Relaxed structures from a DFT study of these cases:
- a 2-atom Co cluster on bare IrO2(110)
- a single Co adatom on bare IrO2(110)
- a 3-atom Co cluster on bare IrO2(110)
- a 4-atom Co cluster on bare IrO2(110)
- a 5-atom Co cluster on bare IrO2(110)
- a 6-atom Co cluster on bare IrO2(110)

They can include metastable forms and reference structures, such as a clean host or a free molecule. Learned potentials proposed many of the starting structures, and made any amorphous part.

A slab (Co2Ir36O72, net moment 5.5 μB), relaxed in r2SCAN+rVV10 with the first 36 atoms held:
110
Lattice="11.395 0 0 -4.3741 10.5221 0 0 0 27.2" pbc="T T F"
O 0 0 2
O 8.767 1.754 2
O 6.139 3.507 2
O 3.51 5.261 2
O 0.882 7.015 2
O -1.746 8.768 2
O 2.398 0.748 3.21
Ir 4.383 0.877 3.21
Ir 10.081 0.877 3.21
O 6.369 1.006 3.21
O -0.23 2.501 3.21
Ir 1.755 2.63 3.21
Ir 7.453 2.63 3.21
O 3.741 2.76 3.21
O 8.536 4.255 3.21
Ir -0.873 4.384 3.21
Ir 4.824 4.384 3.21
O 1.112 4.514 3.21
O 5.908 6.008 3.21
Ir 2.196 6.138 3.21
Ir 7.894 6.138 3.21
O -1.516 6.267 3.21
O 3.28 7.762 3.21
Ir -0.432 7.892 3.21
Ir 5.266 7.892 3.21
O 7.251 8.021 3.21
O 0.652 9.516 3.21
Ir -3.06 9.645 3.21
Ir 2.638 9.645 3.21
O 4.623 9.775 3.21
O 0 0 4.419
O 8.767 1.754 4.419
O 6.139 3.507 4.419
O 3.51 5.261 4.419
O 0.882 7.015 4.419
O -1.746 8.768 4.419
O 4.239 0.663 5.123
O 1.613 2.416 5.123
O -1.011 4.174 5.123
O 7.75 5.92 5.123
O 5.12 7.675 5.123
O 2.496 9.437 5.123
O 6.734 1.558 6.265
Ir 3.023 1.684 6.341
O 4.108 3.31 6.273
Ir 0.396 3.439 6.34
O 1.482 5.063 6.265
Ir 9.166 5.196 6.339
O -1.143 6.818 6.272
Ir 6.537 6.951 6.338
O 7.62 8.574 6.266
Ir 3.908 8.705 6.339
O 4.988 10.33 6.272
Ir 1.277 10.454 6.34
O 1.939 0.059 6.448
Ir 8.714 1.689 6.368
Ir 6.094 3.438 6.361
O 8.078 3.573 6.446
Ir 3.464 5.193 6.362
O 5.452 5.324 6.449
Ir 0.843 6.942 6.368
O 2.826 7.077 6.446
Ir -1.79 8.698 6.367
Ir 6.973 10.455 6.367
O -0.691 1.817 6.452
O 0.198 8.828 6.452
O 4.438 0.956 7.56
O 1.808 2.711 7.56
O -0.81 4.474 7.559
O 7.961 6.232 7.553
O 5.327 7.989 7.553
O 2.697 9.738 7.559
O 8.651 1.596 8.33
O 6.05 3.33 8.312
O 3.38 5.111 8.312
O 0.782 6.847 8.33
O -1.85 8.607 8.319
O 6.912 10.364 8.319
O 2.283 0.575 9.506
Ir 4.266 0.697 9.46
O -0.348 2.334 9.518
Ir 1.635 2.453 9.46
O 8.427 4.089 9.549
Ir -0.99 4.21 9.461
Ir 4.705 4.205 9.473
O 5.799 5.844 9.496
Ir 7.778 5.965 9.455
O 3.169 7.597 9.549
Ir 5.15 7.718 9.455
O 0.542 9.343 9.518
Ir -3.176 9.472 9.543
Ir 2.522 9.471 9.461
Ir 9.967 0.702 9.554
O 6.254 0.83 9.635
Ir 7.365 2.443 9.569
O 3.617 2.575 9.622
O 0.994 4.34 9.635
Ir 2.057 5.985 9.569
O -1.63 6.095 9.607
Ir -0.55 7.719 9.554
O 7.138 7.851 9.582
O 4.507 9.603 9.607
O 8.676 1.599 10.737
O 0.775 6.872 10.737
O -1.848 8.619 10.714
O 6.922 10.371 10.714
O 5.978 3.392 10.824
O 3.466 5.068 10.824
Co 4.862 4.44 11.906
Co 5.477 5.365 13.77

A slab (Co2Ir36O72, net moment 4.7 μB), relaxed in RPBE with the first 36 atoms held:
110
Lattice="11.395 0 0 -4.3741 10.5221 0 0 0 27.2" pbc="T T F"
O 0 0 2
O 8.767 1.754 2
O 6.139 3.507 2
O 3.51 5.261 2
O 0.882 7.015 2
O -1.746 8.768 2
O 2.398 0.748 3.21
Ir 4.383 0.877 3.21
Ir 10.081 0.877 3.21
O 6.369 1.006 3.21
O -0.23 2.501 3.21
Ir 1.755 2.63 3.21
Ir 7.453 2.63 3.21
O 3.741 2.76 3.21
O 8.536 4.255 3.21
Ir -0.873 4.384 3.21
Ir 4.824 4.384 3.21
O 1.112 4.514 3.21
O 5.908 6.008 3.21
Ir 2.196 6.138 3.21
Ir 7.894 6.138 3.21
O -1.516 6.267 3.21
O 3.28 7.762 3.21
Ir -0.432 7.892 3.21
Ir 5.266 7.892 3.21
O 7.251 8.021 3.21
O 0.652 9.516 3.21
Ir -3.06 9.645 3.21
Ir 2.638 9.645 3.21
O 4.623 9.775 3.21
O 0 0 4.419
O 8.767 1.754 4.419
O 6.139 3.507 4.419
O 3.51 5.261 4.419
O 0.882 7.015 4.419
O -1.746 8.768 4.419
O 4.262 0.674 5.18
O 1.614 2.413 5.168
O -1.01 4.197 5.17
O 7.744 5.94 5.179
O 5.126 7.684 5.187
O 2.511 9.434 5.183
O 6.748 1.568 6.348
O 4.113 3.323 6.347
O 1.493 5.072 6.343
O -1.141 6.832 6.343
Ir 3.032 1.703 6.415
Ir 8.733 1.697 6.433
Ir 0.413 3.453 6.406
Ir 6.102 3.454 6.436
Ir 3.476 5.206 6.449
Ir 9.164 5.214 6.416
Ir 0.85 6.957 6.437
Ir 6.539 6.965 6.44
O 7.624 8.584 6.352
Ir -1.783 8.714 6.431
Ir 3.921 8.712 6.442
O 5.002 10.334 6.355
Ir 1.296 10.465 6.428
Ir 6.986 10.468 6.444
O 1.953 0.076 6.504
O -0.677 1.832 6.503
O 8.089 3.585 6.516
O 5.46 5.339 6.533
O 2.836 7.09 6.535
O 0.207 8.844 6.523
O -0.811 4.491 7.645
O 4.46 0.984 7.669
O 1.753 2.636 7.658
O 7.947 6.223 7.691
O 5.32 7.973 7.716
O 2.7 9.725 7.7
O 8.671 1.61 8.444
O 6.077 3.409 8.444
O -1.834 8.625 8.44
O 3.438 5.14 8.476
O 0.823 6.904 8.45
O 6.937 10.395 8.469
O 2.35 0.609 9.613
Ir 4.327 0.724 9.617
O -0.346 2.403 9.641
Ir -0.984 4.273 9.587
Ir 9.986 0.776 9.729
Ir 1.654 2.497 9.703
Ir 7.37 2.501 9.73
O 8.443 4.146 9.719
Ir 4.777 4.257 9.731
O 0.989 4.392 9.736
Ir 2.085 6.001 9.744
Ir 7.796 6.029 9.658
Ir -0.509 7.759 9.727
Ir 5.187 7.77 9.693
O 0.593 9.375 9.717
Ir -3.106 9.521 9.724
Ir 2.575 9.498 9.664
O 6.299 0.861 9.83
O 3.683 2.609 9.833
O 5.827 5.899 9.798
O -1.611 6.145 9.804
O 3.209 7.618 9.808
O 7.172 7.915 9.867
O 4.554 9.65 9.877
O 8.717 1.688 10.934
O 6.075 3.384 10.941
O 0.795 6.895 10.938
O -1.781 8.694 10.927
O 0.064 0.078 11.03
O 3.33 4.951 11.037
Co 2.765 3.222 11.774
Co 1.035 1.52 11.892

A slab (Co2Ir36O72, net moment 5.5 μB), relaxed in RPBE with the first 36 atoms held:
110
Lattice="11.395 0 0 -4.3741 10.5221 0 0 0 27.2" pbc="T T F"
O 0 0 2
O 8.767 1.754 2
O 6.139 3.507 2
O 3.51 5.261 2
O 0.882 7.015 2
O -1.746 8.768 2
O 2.398 0.748 3.21
Ir 4.383 0.877 3.21
Ir 10.081 0.877 3.21
O 6.369 1.006 3.21
O -0.23 2.501 3.21
Ir 1.755 2.63 3.21
Ir 7.453 2.63 3.21
O 3.741 2.76 3.21
O 8.536 4.255 3.21
Ir -0.873 4.384 3.21
Ir 4.824 4.384 3.21
O 1.112 4.514 3.21
O 5.908 6.008 3.21
Ir 2.196 6.138 3.21
Ir 7.894 6.138 3.21
O -1.516 6.267 3.21
O 3.28 7.762 3.21
Ir -0.432 7.892 3.21
Ir 5.266 7.892 3.21
O 7.251 8.021 3.21
O 0.652 9.516 3.21
Ir -3.06 9.645 3.21
Ir 2.638 9.645 3.21
O 4.623 9.775 3.21
O 0 0 4.419
O 8.767 1.754 4.419
O 6.139 3.507 4.419
O 3.51 5.261 4.419
O 0.882 7.015 4.419
O -1.746 8.768 4.419
O 4.242 0.667 5.179
O 1.615 2.42 5.179
O -1.009 4.177 5.179
O 7.756 5.928 5.177
O 5.125 7.683 5.177
O 2.498 9.44 5.179
O 6.739 1.568 6.34
O 4.114 3.319 6.345
O 1.489 5.071 6.34
O -1.136 6.827 6.346
O 7.627 8.584 6.339
O 4.994 10.34 6.345
Ir 3.031 1.696 6.428
Ir 8.722 1.702 6.438
Ir 0.404 3.451 6.428
Ir 6.101 3.452 6.432
Ir 3.473 5.205 6.432
Ir 9.174 5.208 6.426
Ir 0.852 6.954 6.438
Ir 6.545 6.963 6.424
Ir -1.781 8.71 6.438
Ir 3.916 8.716 6.426
Ir 1.285 10.466 6.428
Ir 6.981 10.467 6.438
O 1.948 0.073 6.526
O -0.683 1.831 6.531
O 8.086 3.587 6.522
O 5.461 5.338 6.521
O 2.836 7.09 6.522
O 0.207 8.84 6.531
O 4.439 0.959 7.687
O 1.809 2.714 7.687
O -0.812 4.474 7.688
O 7.96 6.233 7.679
O 5.328 7.989 7.679
O 2.697 9.736 7.688
O 6.066 3.37 8.441
O 3.411 5.141 8.441
O -1.824 8.643 8.448
O 6.935 10.402 8.448
O 8.672 1.633 8.462
O 0.807 6.881 8.462
Ir 4.296 0.742 9.642
Ir 1.664 2.498 9.642
Ir -0.961 4.253 9.646
Ir 7.806 6.005 9.636
Ir 5.177 7.759 9.636
Ir 2.55 9.514 9.646
O 2.313 0.62 9.715
Ir 9.995 0.745 9.737
O -0.317 2.378 9.729
Ir 4.731 4.245 9.667
O 5.825 5.884 9.68
Ir -0.521 7.762 9.737
O 0.572 9.388 9.729
Ir -3.147 9.515 9.722
O 6.28 0.871 9.846
Ir 7.39 2.489 9.75
O 3.645 2.617 9.826
O 8.455 4.131 9.753
O 1.021 4.38 9.847
Ir 2.089 6.026 9.751
O -1.606 6.133 9.823
O 3.197 7.639 9.754
O 7.163 7.889 9.79
O 4.534 9.64 9.823
O -1.819 8.665 10.926
O 6.954 10.415 10.926
O 8.706 1.645 10.951
O 6.007 3.429 11.03
O 3.49 5.11 11.031
O 0.805 6.917 10.951
Co 4.949 4.571 12.176
Co 5.666 5.641 13.889

A slab (Co3Ir36O72, net moment 5.3 μB), relaxed in r2SCAN+rVV10 with the first 36 atoms held:
111
Lattice="11.395 0 0 -4.3741 10.5221 0 0 0 27.2" pbc="T T F"
O 0 0 2
O 8.767 1.754 2
O 6.139 3.507 2
O 3.51 5.261 2
O 0.882 7.015 2
O -1.746 8.768 2
O 2.398 0.748 3.21
Ir 4.383 0.877 3.21
Ir 10.081 0.877 3.21
O 6.369 1.006 3.21
O -0.23 2.501 3.21
Ir 1.755 2.63 3.21
Ir 7.453 2.63 3.21
O 3.741 2.76 3.21
O 8.536 4.255 3.21
Ir -0.873 4.384 3.21
Ir 4.824 4.384 3.21
O 1.112 4.514 3.21
O 5.908 6.008 3.21
Ir 2.196 6.138 3.21
Ir 7.894 6.138 3.21
O -1.516 6.267 3.21
O 3.28 7.762 3.21
Ir -0.432 7.892 3.21
Ir 5.266 7.892 3.21
O 7.251 8.021 3.21
O 0.652 9.516 3.21
Ir -3.06 9.645 3.21
Ir 2.638 9.645 3.21
O 4.623 9.775 3.21
O 0 0 4.419
O 8.767 1.754 4.419
O 6.139 3.507 4.419
O 3.51 5.261 4.419
O 0.882 7.015 4.419
O -1.746 8.768 4.419
O 4.54 1.099 5.131
O 1.897 2.81 5.125
O -0.737 4.576 5.119
O 8.022 6.341 5.118
O 5.373 8.085 5.125
O 2.782 9.874 5.131
O 2.038 0.2 6.277
Ir 3.126 1.821 6.348
O -0.594 1.956 6.273
Ir 0.49 3.576 6.33
O 8.175 3.713 6.277
Ir -2.139 5.333 6.33
O 5.545 5.464 6.273
Ir 6.626 7.087 6.33
O 2.911 7.22 6.277
Ir 3.992 8.846 6.349
O 0.289 8.972 6.28
Ir 0.051 0.075 6.369
Ir 5.747 0.074 6.358
Ir 8.818 1.829 6.37
Ir 6.188 3.583 6.37
O 1.575 5.201 6.438
Ir 3.56 5.338 6.368
O -1.054 6.96 6.412
Ir 0.932 7.089 6.367
O 7.709 8.713 6.438
Ir -1.696 8.844 6.367
O 6.832 1.7 6.462
O 4.202 3.452 6.455
O 5.084 10.467 6.454
O -0.869 4.361 7.532
O 7.871 6.133 7.527
O 4.337 0.804 7.585
O 1.704 2.551 7.558
O 5.213 7.815 7.561
O 2.588 9.572 7.586
O 0.109 0.187 8.326
O 8.872 1.905 8.325
O 6.238 3.666 8.326
O 3.644 5.441 8.326
O 1.025 7.198 8.325
O -1.631 8.978 8.327
O -1.405 6.452 9.248
Ir 4.502 1.043 9.501
Ir 1.889 2.799 9.461
Ir 7.542 2.766 9.537
O 3.869 2.929 9.537
Ir -0.732 4.57 9.523
O 1.257 4.671 9.517
Ir 7.998 6.335 9.523
Ir -0.316 8.07 9.512
Ir 5.369 8.08 9.466
O 7.34 8.215 9.529
Ir 2.747 9.819 9.501
O 4.731 9.96 9.54
Ir 10.202 1.072 9.569
O 6.472 1.162 9.576
O 8.645 4.417 9.55
Ir 4.956 4.57 9.572
Ir 2.341 6.287 9.557
Ir -2.977 9.839 9.56
O 2.515 0.921 9.651
O -0.093 2.681 9.652
O 6.021 6.204 9.665
O 3.393 7.937 9.655
O 0.767 9.684 9.702
O 0.084 0.148 10.738
O 8.895 1.99 10.748
O 6.304 3.713 10.748
O 3.606 5.389 10.738
O 0.881 7.043 10.805
O -1.689 8.842 10.809
Co 8.93 4.794 11.422
Co -2.261 7.219 11.542
Co -0.261 5.808 11.62

A slab (Co3Ir36O72, net moment 5.3 μB), relaxed in r2SCAN+rVV10 with the first 36 atoms held:
111
Lattice="11.395 0 0 -4.3741 10.5221 0 0 0 27.2" pbc="T T F"
O 0 0 2
O 8.767 1.754 2
O 6.139 3.507 2
O 3.51 5.261 2
O 0.882 7.015 2
O -1.746 8.768 2
O 2.398 0.748 3.21
Ir 4.383 0.877 3.21
Ir 10.081 0.877 3.21
O 6.369 1.006 3.21
O -0.23 2.501 3.21
Ir 1.755 2.63 3.21
Ir 7.453 2.63 3.21
O 3.741 2.76 3.21
O 8.536 4.255 3.21
Ir -0.873 4.384 3.21
Ir 4.824 4.384 3.21
O 1.112 4.514 3.21
O 5.908 6.008 3.21
Ir 2.196 6.138 3.21
Ir 7.894 6.138 3.21
O -1.516 6.267 3.21
O 3.28 7.762 3.21
Ir -0.432 7.892 3.21
Ir 5.266 7.892 3.21
O 7.251 8.021 3.21
O 0.652 9.516 3.21
Ir -3.06 9.645 3.21
Ir 2.638 9.645 3.21
O 4.623 9.775 3.21
O 0 0 4.419
O 8.767 1.754 4.419
O 6.139 3.507 4.419
O 3.51 5.261 4.419
O 0.882 7.015 4.419
O -1.746 8.768 4.419
O 4.52 1.09 5.13
O 1.909 2.837 5.127
O -0.739 4.546 5.119
O 8.017 6.318 5.113
O 5.384 8.092 5.117
O 2.741 9.832 5.126
O 2.027 0.194 6.286
O -0.599 1.943 6.284
Ir 0.492 3.562 6.338
O 8.165 3.699 6.278
Ir -2.145 5.319 6.316
O 5.538 5.455 6.276
Ir 6.617 7.079 6.321
O 2.909 7.208 6.275
Ir 3.991 8.832 6.333
O 0.277 8.964 6.279
Ir 0.042 0.066 6.367
Ir 5.733 0.067 6.351
Ir 3.114 1.815 6.355
Ir 8.807 1.819 6.371
Ir 6.182 3.571 6.375
O 1.565 5.195 6.436
Ir 3.55 5.325 6.362
O -1.06 6.945 6.42
Ir 0.924 7.082 6.361
O 7.704 8.704 6.405
Ir -1.704 8.834 6.364
O 5.072 10.457 6.436
O 6.821 1.688 6.453
O 4.197 3.441 6.453
O -0.932 4.289 7.536
O 7.899 6.118 7.51
O 5.226 7.85 7.525
O 4.331 0.799 7.586
O 1.704 2.55 7.576
O 2.575 9.558 7.564
O 0.096 0.184 8.327
O 8.848 1.904 8.332
O 6.232 3.646 8.341
O 3.574 5.386 8.308
O 1 7.183 8.314
O -1.615 8.939 8.318
O 7.334 8.191 9.29
Ir -0.747 4.524 9.433
Ir 4.48 1.035 9.505
Ir 1.861 2.77 9.493
Ir 4.878 4.523 9.523
O 1.222 4.652 9.525
O 5.996 6.159 9.536
Ir 8.022 6.301 9.478
O -1.383 6.404 9.469
Ir -0.304 8.025 9.544
Ir 5.33 8.06 9.516
Ir -2.952 9.81 9.508
Ir 2.718 9.821 9.474
O 4.682 9.946 9.542
Ir 10.144 1.034 9.567
O 6.459 1.184 9.585
O -0.127 2.642 9.638
Ir 7.576 2.815 9.581
O 3.831 2.898 9.591
O 8.675 4.411 9.592
Ir 2.3 6.298 9.555
O 2.5 0.894 9.683
O 3.372 7.931 9.661
O 0.745 9.673 9.651
O 8.853 1.901 10.746
O 3.628 5.431 10.724
O 0.951 7.11 10.724
O 6.294 3.874 10.828
O -1.76 8.77 10.801
O -4.344 10.515 10.803
Co 6.605 5.783 11.424
Co 6.653 8.763 11.425
Co -2.824 7.401 11.581

A slab (Co3Ir36O72, net moment 6.4 μB), relaxed in r2SCAN+rVV10 with the first 36 atoms held:
111
Lattice="11.395 0 0 -4.3741 10.5221 0 0 0 27.2" pbc="T T F"
O 0 0 2
O 8.767 1.754 2
O 6.139 3.507 2
O 3.51 5.261 2
O 0.882 7.015 2
O -1.746 8.768 2
O 2.398 0.748 3.21
Ir 4.383 0.877 3.21
Ir 10.081 0.877 3.21
O 6.369 1.006 3.21
O -0.23 2.501 3.21
Ir 1.755 2.63 3.21
Ir 7.453 2.63 3.21
O 3.741 2.76 3.21
O 8.536 4.255 3.21
Ir -0.873 4.384 3.21
Ir 4.824 4.384 3.21
O 1.112 4.514 3.21
O 5.908 6.008 3.21
Ir 2.196 6.138 3.21
Ir 7.894 6.138 3.21
O -1.516 6.267 3.21
O 3.28 7.762 3.21
Ir -0.432 7.892 3.21
Ir 5.266 7.892 3.21
O 7.251 8.021 3.21
O 0.652 9.516 3.21
Ir -3.06 9.645 3.21
Ir 2.638 9.645 3.21
O 4.623 9.775 3.21
O 0 0 4.419
O 8.767 1.754 4.419
O 6.139 3.507 4.419
O 3.51 5.261 4.419
O 0.882 7.015 4.419
O -1.746 8.768 4.419
O 4.241 0.659 5.129
O 1.642 2.433 5.127
O -1.001 4.168 5.124
O 7.751 5.918 5.117
O 5.117 7.704 5.117
O 2.477 9.432 5.127
O 6.733 1.556 6.281
O 4.108 3.311 6.285
Ir 0.401 3.439 6.342
O 1.478 5.063 6.264
Ir 9.168 5.188 6.332
O -1.149 6.811 6.276
Ir 6.534 6.953 6.315
O 7.62 8.572 6.259
Ir 3.897 8.709 6.336
O 4.986 10.33 6.264
O 1.942 0.058 6.449
Ir 3.03 1.683 6.351
Ir 8.719 1.686 6.37
O -0.686 1.815 6.443
Ir 6.09 3.439 6.364
O 8.079 3.566 6.408
Ir 3.459 5.194 6.373
O 5.446 5.329 6.436
Ir 0.834 6.942 6.37
O 2.819 7.077 6.445
Ir -1.793 8.695 6.368
Ir 1.274 10.455 6.355
Ir 6.974 10.451 6.362
O 0.191 8.827 6.457
O 7.921 6.218 7.515
O 5.333 8.005 7.531
O 4.436 0.958 7.587
O 1.816 2.707 7.571
O -0.813 4.425 7.557
O 2.688 9.726 7.577
O 8.656 1.523 8.318
O 5.991 3.311 8.335
O 3.328 5.072 8.302
O 0.775 6.846 8.324
O -1.849 8.605 8.322
O 6.917 10.329 8.31
O 8.429 4.091 9.094
O 5.759 5.86 9.337
Ir 5.126 7.737 9.419
O 2.291 0.571 9.51
Ir 4.274 0.711 9.5
Ir 10.009 0.679 9.538
O -0.318 2.309 9.499
Ir 1.658 2.459 9.478
Ir 7.313 2.507 9.524
Ir -1.005 4.18 9.537
Ir 7.737 5.946 9.46
O 3.153 7.605 9.483
Ir -0.512 7.762 9.543
O 0.554 9.369 9.546
Ir 2.519 9.498 9.49
Ir 4.747 4.217 9.598
Ir 2.078 5.96 9.564
Ir -3.172 9.457 9.556
O 4.508 9.606 9.649
O 6.245 0.86 9.745
O 3.653 2.588 9.715
O 1.001 4.322 9.718
O -1.635 6.104 9.652
O 7.105 7.848 9.65
O 3.461 5.178 10.725
O 0.768 6.856 10.735
O -1.859 8.577 10.739
O 6.951 10.39 10.716
O 8.744 1.633 10.788
Co 6.75 4.303 11.207
Co -2.098 5.658 11.414
Co 9.064 3.221 11.575
O 8.191 4.613 12.425

A slab (Co3Ir36O72, net moment 7 μB), relaxed in RPBE with the first 36 atoms held:
111
Lattice="11.395 0 0 -4.3741 10.5221 0 0 0 27.2" pbc="T T F"
O 0 0 2
O 8.767 1.754 2
O 6.139 3.507 2
O 3.51 5.261 2
O 0.882 7.015 2
O -1.746 8.768 2
O 2.398 0.748 3.21
Ir 4.383 0.877 3.21
Ir 10.081 0.877 3.21
O 6.369 1.006 3.21
O -0.23 2.501 3.21
Ir 1.755 2.63 3.21
Ir 7.453 2.63 3.21
O 3.741 2.76 3.21
O 8.536 4.255 3.21
Ir -0.873 4.384 3.21
Ir 4.824 4.384 3.21
O 1.112 4.514 3.21
O 5.908 6.008 3.21
Ir 2.196 6.138 3.21
Ir 7.894 6.138 3.21
O -1.516 6.267 3.21
O 3.28 7.762 3.21
Ir -0.432 7.892 3.21
Ir 5.266 7.892 3.21
O 7.251 8.021 3.21
O 0.652 9.516 3.21
Ir -3.06 9.645 3.21
Ir 2.638 9.645 3.21
O 4.623 9.775 3.21
O 0 0 4.419
O 8.767 1.754 4.419
O 6.139 3.507 4.419
O 3.51 5.261 4.419
O 0.882 7.015 4.419
O -1.746 8.768 4.419
O 4.527 1.079 5.184
O 1.895 2.812 5.176
O -0.733 4.587 5.177
O 8.027 6.346 5.178
O 5.378 8.086 5.177
O 2.77 9.854 5.184
O -0.605 1.936 6.344
O 5.531 5.446 6.347
Ir 0.038 0.052 6.434
Ir 5.733 0.052 6.442
O 2.026 0.181 6.351
Ir 3.112 1.801 6.431
Ir 8.804 1.807 6.437
Ir 0.475 3.554 6.415
Ir 6.173 3.562 6.438
O 8.162 3.694 6.35
Ir -2.155 5.31 6.423
Ir 3.544 5.317 6.436
Ir 0.916 7.069 6.436
Ir 6.61 7.063 6.418
O 2.9 7.202 6.353
Ir -1.709 8.821 6.436
Ir 3.979 8.825 6.433
O 0.277 8.954 6.355
O 6.817 1.677 6.528
O 4.187 3.43 6.523
O 1.558 5.18 6.509
O -1.07 6.936 6.485
O 7.696 8.688 6.508
O 5.07 10.444 6.521
O 4.328 0.789 7.707
O 1.698 2.536 7.677
O -0.885 4.32 7.662
O 7.84 6.103 7.666
O 5.204 7.806 7.682
O 2.58 9.56 7.708
O 0.08 0.138 8.447
O 8.839 1.851 8.445
O 6.204 3.612 8.447
O 3.614 5.396 8.451
O 0.998 7.162 8.451
O -1.657 8.929 8.451
O -1.435 6.378 9.337
Ir 1.844 2.734 9.634
Ir 5.335 8.007 9.641
Ir 4.458 0.973 9.682
Ir 10.157 1.002 9.741
Ir 7.496 2.693 9.704
O 3.826 2.861 9.727
O 8.603 4.347 9.744
Ir -0.773 4.512 9.705
Ir 4.915 4.502 9.746
O 1.213 4.61 9.695
Ir 2.301 6.226 9.732
Ir 7.986 6.276 9.715
Ir -0.358 7.996 9.686
O 7.309 8.147 9.708
Ir 2.704 9.747 9.683
Ir -3.017 9.777 9.728
O 4.689 9.888 9.729
O 6.429 1.09 9.767
O 2.475 0.862 9.864
O -0.132 2.619 9.871
O 5.989 6.142 9.89
O 3.36 7.873 9.874
O 0.725 9.618 9.927
O 0.033 0.067 10.94
O 8.837 1.896 10.947
O 6.244 3.621 10.947
O 3.558 5.31 10.944
O 0.856 6.979 11.017
O -1.758 8.782 11.018
Co 8.907 4.764 11.637
Co -0.36 5.798 11.846
Co -2.252 7.167 11.821

A slab (Co4Ir36O72, net moment 7.3 μB), relaxed in r2SCAN+rVV10 with the first 36 atoms held:
112
Lattice="11.395 0 0 -4.3741 10.5221 0 0 0 27.2" pbc="T T F"
O 0 0 2
O 8.767 1.754 2
O 6.139 3.507 2
O 3.51 5.261 2
O 0.882 7.015 2
O -1.746 8.768 2
O 2.398 0.748 3.21
Ir 4.383 0.877 3.21
Ir 10.081 0.877 3.21
O 6.369 1.006 3.21
O -0.23 2.501 3.21
Ir 1.755 2.63 3.21
Ir 7.453 2.63 3.21
O 3.741 2.76 3.21
O 8.536 4.255 3.21
Ir -0.873 4.384 3.21
Ir 4.824 4.384 3.21
O 1.112 4.514 3.21
O 5.908 6.008 3.21
Ir 2.196 6.138 3.21
Ir 7.894 6.138 3.21
O -1.516 6.267 3.21
O 3.28 7.762 3.21
Ir -0.432 7.892 3.21
Ir 5.266 7.892 3.21
O 7.251 8.021 3.21
O 0.652 9.516 3.21
Ir -3.06 9.645 3.21
Ir 2.638 9.645 3.21
O 4.623 9.775 3.21
O 0 0 4.419
O 8.767 1.754 4.419
O 6.139 3.507 4.419
O 3.51 5.261 4.419
O 0.882 7.015 4.419
O -1.746 8.768 4.419
O 4.24 0.686 5.132
O 1.632 2.424 5.132
O -0.953 4.215 5.122
O 7.793 5.968 5.112
O 5.156 7.743 5.112
O 2.513 9.509 5.121
O 6.741 1.575 6.296
O 4.116 3.323 6.298
Ir 0.417 3.445 6.349
O 1.494 5.075 6.289
Ir 9.179 5.202 6.318
O -1.141 6.831 6.285
Ir 6.543 6.959 6.316
O 7.626 8.581 6.292
Ir 3.91 8.721 6.316
O 5 10.338 6.291
Ir 1.276 10.478 6.347
Ir 3.032 1.7 6.365
Ir 8.73 1.697 6.37
O -0.676 1.828 6.445
Ir 6.102 3.452 6.369
O 8.094 3.579 6.415
Ir 3.473 5.206 6.365
O 5.458 5.335 6.395
Ir 0.844 6.959 6.36
O 2.827 7.095 6.409
Ir -1.782 8.714 6.373
O 0.202 8.846 6.438
Ir 6.985 10.467 6.378
O 1.949 0.075 6.455
O -0.805 4.475 7.548
O 7.898 6.113 7.503
O 5.246 7.892 7.503
O 2.693 9.739 7.544
O 4.434 0.956 7.594
O 1.808 2.708 7.596
O 8.686 1.627 8.334
O 6.051 3.353 8.335
O 3.396 5.113 8.323
O 0.796 6.889 8.312
O -1.802 8.667 8.332
O 6.942 10.422 8.343
O 5.832 5.862 9.349
O 7.139 7.894 9.433
Ir 2.508 9.533 9.45
Ir 4.279 0.755 9.521
Ir 1.674 2.476 9.522
O 8.493 4.104 9.52
Ir -0.935 4.211 9.454
Ir 4.731 4.245 9.525
Ir 7.836 5.998 9.482
O 3.141 7.651 9.505
Ir 5.131 7.753 9.482
Ir -3.145 9.517 9.537
Ir 9.954 0.717 9.582
O 6.272 0.897 9.642
O -0.309 2.335 9.606
Ir 7.396 2.506 9.576
O 1.034 4.365 9.638
Ir 2.081 6.019 9.552
O -1.568 6.105 9.58
Ir -0.504 7.737 9.558
O 0.544 9.398 9.591
O 4.484 9.642 9.576
O 2.311 0.609 9.667
O 3.651 2.634 9.689
O 0.802 6.895 10.738
O 8.684 1.628 10.753
O 6.139 3.586 10.82
O 3.527 5.276 10.814
O -1.936 8.489 10.828
O 6.836 10.162 10.831
Co 6.563 5.358 11.509
Co 6.459 8.345 11.491
Co 4.589 6.649 11.588
Co 8.434 7.073 11.595
